Simulation summary

YRhIn$_{5}$ (space group No. 123) by DFT (r2SCAN) -> ρ 7.97 g cm⁻³, ΔE vs. competing phases -24 meV atom⁻¹, E$_{coh}$ 3.62 eV per atom, electronic density of states at the Fermi level N(E$_{F}$) 0.30 per eV per atom
Ca3AlSb3 (space group Pnma) by r2SCAN+rVV10 with independent particles and HSE06's gap -> variation of the optical absorption onset with polarisation 0.43 eV, electronic contribution to the relative permittivity at the independent-particle level 10.45, maximum theoretical power conversion efficiency (PCE) of a solar absorber layer 500 nm thick 14.8 %, α at λ = 589 nm 8.35 per μm
La$_{3}$AlTe$_{6}$ (space group No. 36) by HSE06+D3 -> calculated minimum direct band gap 1.76 eV, ρ 5.94 g cm⁻³, ΔE vs. competing phases 57 meV atom⁻¹
Lu$_{6}$WO$_{12}$ (space group No. 148) by DFT (r2SCAN) -> r2SCAN Boltzmann-transport lattice thermal conductivity κ$_{l}$ along the best-conducting direction at room temperature 4.72 W/m-K
MgAg$_{6}$In$_{2}$ (space group No. 136) by G0W0 from r2SCAN -> G0W0 electron lifetime at 2 eV 14.7 fs, inelastic mean free path (IMFP) of 2 eV electrons from G₀W₀ 12.6 nm, inelastic mean free path (IMFP) of 5 eV electrons from G₀W₀ 2.8 nm, G0W0 hole lifetime at 2 eV 10.6 fs, hole λ$_{inel}$ (2 eV, G₀W₀) 9.3 nm
Ga$_{4}$AsP$_{3}$ (space group No. 215) by hybrid DFT (HSE06) -> calculated minimum direct band gap 1.94 eV
Hf$_{3}$CSb (130) surface (space group No. 63) by DFT (r2SCAN) -> surface energy per unit area 1.4 J/m²
NiHf$_{2}$N$_{2}$ (space group No. 164) by DFT (r2SCAN) -> average volume per atom 14 A^3/atom
YCoGa$_{2}$ (space group No. 65) by DFT (r2SCAN) -> fraction of incident solar radiation absorbed by a flat surface 42 %, luminous transmittance in daylight (10 nm film) 33 %, −Re(ε)/Im(ε) at a wavelength of 633 nm 0.37, optical reflectance for 633 nm light 60 %
Hg$_{4}$Se$_{3}$S (space group No. 115) by r2SCAN+rVV10 -> formation energy per atom -0.2 eV per atom
Ho$_{2}$Ir$_{2}$Si (space group No. 15) by r2SCAN, from the Fermi surface -> ⟨ω$_{p}$⟩ 2.88 eV
Mg$_{5}$Pd$_{10}$Si$_{16}$ (space group No. 216) by r2SCAN, quasi-harmonic to first order -> direction-averaged linear expansion coefficient α$_{L}$(300 K) computed with the r2SCAN functional 10.02 ×10⁻⁶ K⁻¹, r²SCAN mean coefficient of linear thermal expansion (CLTE) between 300 and 1000 K 10.9 ×10⁻⁶ K⁻¹, r2SCAN Grüneisen parameter γ at room temperature 1.58, thermal pressure coefficient αK_T at room temperature calculated with r²SCAN 3.65 MPa/K